Computed values

CHCCHCCH/Mo(110) adsorption system / optB88-vdW//rev-vdW-DF2 (remark: the same calculation in rev-vdW-DF2 missed its lab check) / E_f (vs. CH4(g), H2(g)): 3.57 eV
isolated neutral Ne–Cu atom pair, pair energy minus the sum of the isolated-atom energies, lowest state found / scalar-relativistic CCSD(T) (remark: not checked against measurements; less sure, as one determinant describes the pair poorly) / interaction energy at a separation of 1.4 Å: 6.128 eV
underdense amorphous InGaZnO4 of density 4.75 g/cm³, Ga atom (bonded to 4 O; 3.88 Å from the defect) at an O vacancy holding one H (charge +1; as H on metal; the missing O was bonded to 2 In and 1 Ga; nearest metals Ga at 1.7 Å, In at 2.0 Å, In at 2.4 Å, Ga at 3.3 Å and Zn at 3.8 Å) / HSE06 on r2SCAN geometries (remark: such values missed their lab check; a learned potential made the glass) / nuclear quadrupole coupling constant C_Q of ⁷¹Ga: 23.0 MHz
monoclinic HfO2 in P21/c, Mg-for-Hf substitution, charge -1, spin 1/2, about C1 symmetry, nucleus: O with 3 Hf at 2.04 to 2.18 Å, 2.71 Å from the atom with the most spin / HSE06 (remark: this charge is never the stable one; the sign means little, as η is near 1) / eQV_zz/h at the ¹⁷O nucleus: 1.33 MHz / electric field gradient asymmetry parameter: 0.90
formation of SiH2N(CH3)2 and H2 from SiH3N(CH3)2 and a free H atom via gas-phase abstraction / transition-state theory with Eckart tunneling on ωB97M-V//ωB97X-D3(BJ) / log10 of the ratio of reaction rate to collision rate at 100 °C in the high-pressure limit: -3.5 / log10 of the ratio of reaction rate to collision rate at 200 °C in the high-pressure limit: -3.2 / log10 of the ratio of reaction rate to collision rate at 300 °C in the high-pressure limit: -3.0 / log10 of the ratio of reaction rate to collision rate at 400 °C in the high-pressure limit: -2.8
SiH3SiH2* → SiH3* + SiH2* on Si-terminated IrSi(011) (b < a < c) / harmonic transition-state theory on optB88-vdW//rev-vdW-DF2 (remark: the same calculation in rev-vdW-DF2 missed its lab check on barriers; an adsorbate has partly split; further bonds break past the saddle) / log10 of the forward rate coefficient in s⁻¹ at 200 °C: 5.6 / log10 of the forward rate coefficient in s⁻¹ at 300 °C: 6.9 / log10 of the forward rate coefficient in s⁻¹ at 400 °C: 7.7
Si-N cleavage by F⁻(aq) + NH4⁺(aq) in Si(NH2)2F-NHSiH3 (SiN cluster model), microsolvated by 3 additional H2O, c(preassociated etchant) = 1 mol/L, associative path / r2SCAN-D4/SMD//B3LYP-D4 (remark: this method missed its lab check) / relative free energy of the product complex (PC) at 25 °C, with the sum of the isolated reactants set to zero: -70.4 kJ/mol
a-In-Ga-O (cation ratio In:Ga = 1:5), In atom (neighbours O at 2.07, 2.10, 2.11, 2.12 and 2.39 Å; nearest metal Ga at 3.08 Å; 6.15 Å from the defect) at an O vacancy holding one H (charge 0; as H on metal; the missing O was bonded to 3 Ga; nearest metals Ga at 1.8 Å, Ga at 2.0 Å, Ga at 2.7 Å, Ga at 3.1 Å and Ga at 3.4 Å) / r²SCAN (remark: a learned potential made the glass; this form is never the stable one in HSE06) / s-projected atomic spin population (PAW sphere): 0.006 electrons / np↑ − np↓ within the atomic PAW sphere: 0.000 electrons / spin-up minus spin-down d occupation in the atom's PAW sphere: 0.001 electrons
regular Si-Si bond near the SiO2/strained-Si0.75Ge0.25(001) interface (lattice-matched in plane to Si), 1.6 Å into the Si0.75Ge0.25 from interface 1, total charge 0, reaction: Si-Si + NH3 → Si-NH2 + H-Si / r2SCAN+rVV10 + transition-state theory with a kT/h prefactor (remark: one path at one site in one model; the start differs between HSE06 and r2SCAN; not checked against measurements) / log₁₀ of the forward reaction rate (s⁻¹) including zero-point energy at 125 °C: -15.0 / log₁₀ of the forward reaction rate (s⁻¹) including zero-point energy at 400 °C: -3.3
the aqueous cleavage of the Si-Si bond of Si(SiH3)2(OH)-SiH3 (a cluster model of silicon) by HF2⁻, 1 further explicit water, etchant at 1 mol/L, associative path / PBE0-D3(BJ)/SMD//B3LYP-D4 (remark: this method missed its lab check; with so few waters the separated reactants lie too high, so the etchant seems too reactive) / ΔGRC relative to isolated reactants (T = 25 °C): 14.6 kJ/mol / Gibbs free energy of the first transition state (Si-F bond formation) relative to the separated reactants at 25 °C: 58.1 kJ/mol / Gibbs free energy of the first intermediate (adduct) relative to the separated reactants at 25 °C: 42.0 kJ/mol / free energy of intermediate 2, with the bond cleaved and a new group on the centre, relative to the isolated reactants at 25 °C: 67.4 kJ/mol / relative free energy of the product complex (PC) at 25 °C, with the sum of the isolated reactants set to zero: -63.8 kJ/mol
isolated neutral Ne–Cs atom pair, pair energy minus the sum of the isolated-atom energies, lowest state found / scalar-relativistic ωB97M-V (remark: not checked against measurements) / interaction energy at a separation of 2 Å: 2.813 eV / interaction energy at a separation of 2.2 Å: 1.351 eV / interaction energy at a separation of 2.4 Å: 0.636 eV / interaction energy at a separation of 2.6 Å: 0.298 eV / interaction energy at a separation of 2.8 Å: 0.142 eV / interaction energy at a separation of 3 Å: 0.073 eV
As2Se3 in C2/m, Mg at an interstitial site, optimal growth conditions for doping, Mg at -2.74 eV on a chemical-potential scale where the pure element is 0 / r2SCAN+rVV10 with HSE06 band edges (remark: a lower state may be missing; not checked against measurements) / energy of formation for net charge +2 with the electron chemical potential at the VBM: 0.12 eV / energy of formation for net charge 0 with the electron chemical potential at the VBM: 2.18 eV / midgap formation energy: 1.18 eV
interstitial O in amorphous In-Ga-Zn oxide (In:Ga:Zn = 5:1:3), at a site where it rests at charge 0 as a peroxide ion, with O bonded to Ga at 2.03 Å, Zn at 2.14 Å, In at 2.37 Å, and O bonded to Zn at 2.13 Å, Zn at 2.21 Å, In at 2.31 Å / DD-PBE0 (remark: a learned potential made the glass; not checked against measurements, and a related check on crystals missed; a single hole may be bound too weakly; one site in one model) / effective U of the defect: -0.59 eV
SiMe3(NEt2) adsorbed on W(110), with half a layer of O in threefold hollows (2×1), undissociated, 0.88 molecules/nm² / r2SCAN+rVV10 / minimum H-W distance between adsorbate H and surface W: 2.29 Å / largest change in C–H bond distance upon adsorption: 0.061 Å / largest change in C–N bond distance upon adsorption: -0.037 Å / largest change in Si–N bond distance upon adsorption: 0.029 Å
p(2×2) asymmetric-dimer reconstruction of clean Si(100), C atom (in C2H5; bonded to 3 H and C) of reacted GaEt3 (split into C4H10Ga (on Si) and C2H5 (on Si)), at a coverage of 0.85/nm² / HSE06 ΔSCF on r2SCAN+rVV10 geometries (remark: its lab check passed, but had no case like this; other products may be lower) / C 1s core-electron binding energy (CEBE) from the adsorbate-free substrate's vacuum level on a scale anchored to one measured line: 289.78 eV
clean (110)-oriented RuAl surface, C atom (bonded to 3 H and Al, and to Ru of the surface) of intact adsorbed AlMe2Cl, at a coverage of 1.00/nm² / PBEsol ΔSCF on r2SCAN+rVV10 geometries (remark: not checked against measurements; at best metastable, as a reacted form is lower) / C 1s core-level shift with respect to C bound to 3 H and Al in gaseous dimethylaluminum chloride, after addition of the adsorbate-free surface work function: -1.34 eV
2H-AlN, N on the Al site, ground-state structure at each charge state q / HSE06 (remark: not checked against measurements) / ΔEf (q = +2, EF = E_VBM) at a hydrostatic volume change ΔV/V0 = -1.5%: -212 meV / ΔEf (q = +2, EF = E_VBM) at a hydrostatic volume change ΔV/V0 = +1.5%: 202 meV / formation energy at -2% (001) biaxial strain relative to the unstrained crystal, charge state +2, Fermi level at the valence band maximum: -788 meV / formation energy at +2% (001) biaxial strain relative to the unstrained crystal, charge state +2, Fermi level at the valence band maximum: 722 meV / E_form(ε = -1%) − E_form(ε = 0), uniaxial σ ∥ [100], q = +2, EF = EV, lowest-energy orientation: -146 meV / E_form(ε = +1%) − E_form(ε = 0), uniaxial σ ∥ [100], q = +2, EF = EV, lowest-energy orientation: 137 meV
amorphous Ta2O5 with 4.7 OH per nm², reaction O-Hf(C5H5)(NMe2)2* + H2O → O-Hf(C5H5)(NMe2)(OH)* + HNMe2 (co-reactant's ligand exchange; following O-H* + HfCp(NMe2)3 → O-Hf(C5H5)(NMe2)2* + HNMe2; the grafted Hf is bonded to one O of the surface), 1.27 nm² cell / RPBE//r2SCAN+rVV10 (remark: not checked against measurements; one patch of a glass that a learned potential made; other bonds change too) / E(separated products) − E(separated reactants): 0.23 eV / reaction energy ΔE, separated reactants → adsorbed products (before desorption): -0.02 eV / ΔE_des of the gaseous product: 0.26 eV
Ru(EtCp)2 adsorbed on bare RuO2(110), undissociated, 0.85 molecules/nm² / r2SCAN+rVV10 (remark: the slab's magnetism is unchecked; the slab's magnetism is probably much exaggerated) / minimum C-Ru distance between adsorbate C and surface Ru: 2.44 Å / minimum H-Ru distance between adsorbate H and surface Ru: 1.98 Å / largest change in C–H bond distance upon adsorption: 0.029 Å / largest Δr(C–C) upon adsorption: 0.027 Å / largest change in Ru–C bond distance upon adsorption: -0.023 Å
shorted capacitor of polar (Pca21) Hf0.5Zr0.5O2 (001) on W(110) and under Mo(110), 8 cation planes thick, ordered alloy, bcc W and bcc Mo strained to fit the film, abrupt single-domain model, polarization counted from cubic fluorite, polarized toward the top interface, at the interface that the polarization points away from / r2SCAN+rVV10 (remark: not checked against measurements) / areal number density of film Zr to electrode W contacts: 13.9 per nm² / shortest distance from a film zirconium atom to an electrode tungsten atom: 2.93 Å / average contact length d_avg from zirconium in the film to tungsten in the electrode: 3.41 Å
(0001) surface of graphite, one impact of a neutral 14 eV Ar atom, incidence angle 45° from the surface normal, impact parameters 1.90 and 1.47 Å to two top-layer C atoms, slab at 0 K, depth measured from the topmost host atom, positive inward / r2SCAN molecular dynamics (remark: one trajectory, not a mean) / substrate kinetic energy Ek at 1.3 fs: 0.00 eV / substrate kinetic energy Ek at 9.2 fs: 0.00 eV / substrate kinetic energy Ek at 17.2 fs: 0.03 eV / substrate kinetic energy Ek at 25.5 fs: 0.27 eV / substrate kinetic energy Ek at 34.8 fs: 1.26 eV / substrate kinetic energy Ek at 39.1 fs: 2.02 eV
In/Gd co-substituted wurtzite AlN with cation-site fractions of 4.17% In and 4.17% Gd, cell and ions relaxed to zero stress, single Al44In2Gd2N48 SQS cell / r2SCAN+rVV10 / N effective coordination number: 3.8 / d_mean(N), bond length: 1.905 Å
the gas-phase ion-pair formation e⁻ + IrCl2(NH2) → IrCl(NH2)⁺ + Cl⁻ + e⁻ / PBE0-D3(BJ)//ωB97X-D3(BJ) (remark: not checked against measurements) / thermochemical reaction threshold ΔE(0 K): 8.38 eV
amorphous SiO2 with 4.1 OH per nm², (2,4-dimethylpentadienyl)(ethylcyclopentadienyl)ruthenium adsorbed on a full inhibitor layer of butylphosphonic acid (bound by BuPO3H2 + OH* → PC4H10O3* + H2O; 3.4 per nm²), less one molecule per cell,, 1.45 nm² cell / transition-state theory on rev-vdW-DF2//r2SCAN+rVV10 (remark: not checked against measurements; one patch of a glass that a learned potential made; the slab has a lower form; with estimated vibrations) / Arrhenius Ea for molecular desorption at 250 °C: 0.77 eV / log10(k_des/s⁻¹) for molecular desorption at 150 °C: 9.7 / log10(k_des/s⁻¹) for molecular desorption at 250 °C: 11.5 / log10(k_des/s⁻¹) for molecular desorption at 350 °C: 12.7
titanium silicide TiSi in Pnma, randomly distributed Si vacancies, c = 6.2/100 per lattice site, or 12% relative to Si sites only / PBEsol / density: 4.22 g cm⁻³ / relative volume difference from the pristine crystal with the same number of sites (uncertain by 0.5 percentage points or more): -2.0 %
the gas-phase dissociative electron attachment e⁻ + InFCl2 → InCl2 + F⁻ / B2GP-PLYP-D3(BJ)//ωB97X-D3(BJ) (remark: not checked against measurements) / thermochemical reaction threshold ΔE(0 K): 1.05 eV
Si-O bond breaking on silicon (modeled by the cluster SiH2(SiH3)-OH) by an aqueous HF etchant, extra explicit waters: 3, etchant: 1 M, mechanism: associative / ωB97M-V/SMD//B3LYP-D4 (remark: this method missed its lab check) / largest free energy barrier at 25 °C measured from the reactants or any preceding minimum: 57.4 kJ/mol / log10 of the reaction rate per bond in 1/s from the Eyring equation at 25 °C with 1 M etchant: 2.7 / log_10 of the per-bond second-order Eyring rate constant (M⁻¹ s⁻¹) at 25 °C in the dilute limit: 2.7
amorphous Al2O3 with 7.2 OH/nm², reaction O-H* + MoOF4 → O-MoOF3* + HF, 1.11 nm² supercell / r2SCAN+rVV10 (remark: this method missed its lab check on barriers; one patch of a glass that a learned potential made; other bonds change too; the slab has a lower form) / transition-state energy relative to the separated reactants: -1.33 eV
gaseous CoO(OH), name: hydroxooxocobalt / ωB97M-V//ωB97X-D3(BJ) (remark: a ground state's spin is unsure; spin-contaminated) / cation relaxation energy (E_relaxed − E_neutral geometry): -0.32 eV
Ga-doped wurtzite Al0.83Sc0.17N with Ga on 50% of cation sites, stress-free, Ga24Al16Sc8N48 SQS supercell, one configuration, monodomain / r2SCAN+rVV10 (remark: not checked against measurements) / elastic constant C11: 331 GPa / elastic constant C12: 142 GPa / elastic constant C13: 119 GPa / elastic constant C33: 309 GPa / elastic constant C44: 93 GPa
MeOH adsorbed on fluorinated anatase TiO2(101), with 5.2 terminal F and 5.2 bridging F per nm², coverage 0.86 per nm², intact / r2SCAN+rVV10 / minimum O-Ti distance between adsorbate O and surface Ti: 2.18 Å / shortest H-bond distance r(H···F), adsorbate O-H donor: 1.76 Å / largest change in C–O bond distance upon adsorption: 0.024 Å / largest change in O–H bond distance upon adsorption: 0.015 Å / largest change in C–H bond distance upon adsorption: -0.006 Å
scandium- and tantalum-doped TiO2 anatase (1 Sc and 1 Ta in place of titanium in 16 formula units), zero-stress geometry, most favorable configuration found, SG Pmm2, directions from the ideal anatase cell, a ≤ b / LDA (remark: not checked against measurements) / lattice parameter along the a axis: 3.759 Å / b-axis lattice constant: 3.764 Å / c-axis lattice constant: 9.551 Å / volume per formula unit: 33.78 Å^3